Computed values

MgH2OCl2 (space group Pnma, #62), (100) face, thickness t = 4.4 Å | DFT-HSE06 | calculated electronic band gap 6.07 eV